Task: estimate the hybrid DFT (HSE06) result for monoclinic MnTe3 in P21/m.
Answer: calculated electronic band gap 0.0 eV

Task: estimate the TM result for CuHfN2 in I41/amd.
Answer: average DOS within approximately ±0.2 eV of the Fermi level 0.349 states/eV per atom

Q: What does HISS give for hexagonal Sc5Ge3 in P63/mcm (under uniaxial strain of +2.4% in the [1-100] direction)?
A: The volume per atom is 20 Å^3/atom.

Q: What does hybrid DFT (HSE06) give for orthorhombic Cu3MoS4 in Imm2 (remark: doubtful: it includes the strain energy of another functional's geometry)?
A: The enthalpy of formation is -0.4 eV/atom.

Q: What does DFT (PBEsol) give for monoclinic TiGeSi2O8 in Pm?
A: The directionally averaged hole effective mass (harmonic mean) is 1.510 m_e.

Q: What does vdW-DF-cx give for Cu2Ge2SSe3 in Cmmm?
A: The average DOS within approximately ±0.2 eV of the Fermi level is 0.503 states/eV per atom.

Q: What does MS-B86bl give for orthorhombic Sc3Ge4 in Cmcm?
A: The calculated electronic band gap is 0.0 eV.

Task: estimate the r2SCAN+rVV10 result for monoclinic SnTa2TiSe8 in P2/m.
Answer: average distance from the Ti site to its 6 nearest neighbors 2.588 Å

Task: estimate the rVV10 result for monoclinic C6H10Se6 in C2 (under an applied pressure of 6 GPa).
Answer: calculated electronic band gap 0.5 eV

Q: What does DFT (r2SCAN) give for monoclinic KHSe in P21/m (remark: doubtful: it relaxed to a cell whose proportions differ from the given one's by over 8%)?
A: The lowest zone-center optical phonon frequency (negative if imaginary) is 39.50 1/cm.

Q: What does hybrid DFT (HSE06) give for tetragonal RhRb2CsO4 in I-4m2?
A: The net magnetization is 0.2 μB/atom.

Task: estimate the DFT (PBEsol) result for Ba2Ag4InGe3 in P-4m2.
Answer: single-crystal elastic constant C33 92.92 GPa, single-crystal elastic constant C44 34.82 GPa, Poisson's ratio (Voigt–Reuss–Hill average) 0.310, polycrystalline longitudinal sound velocity 3.676 km/s, polycrystalline transverse sound velocity 1.928 km/s and Debye temperature from elastic constants 225.6 K